First-principles data

| Crystal | Case | Functional | Remark | ²⁷Al nuclear quadrupole coupling constant (NQCC) [MHz] | Spin density integrated over the atom's Voronoi cell [electrons] |
|---|---|---|---|---|---|
| aluminum nitride | Zr_Al-Ge_Al pair, charge +1, spin 1/2, about Cs symmetry, nucleus: Al with 4 N at 1.87 to 1.93 Å, 3.0 Å from the atom with the most spin | DD-PBE0 on HSE06 geometries | this charge is never the stable one | -3.54 | 0.010 |
| sapphire (alumina) | Ru_Al, charge 0, spin 1/2, about C3 symmetry, nucleus: Al with 6 O at 1.85 to 1.99 Å, 3.54 Å from the atom with the most spin, mean of 3 alike | PBEsol on HSE06 geometries | - | -3.11 | 0.002 |